When Lu6N3S2O (C2/m) is calculated with r²SCAN+rVV10, the electronic DOS in a window of about ±0.4 eV centered on the Fermi energy is 0.240 states/eV per atom.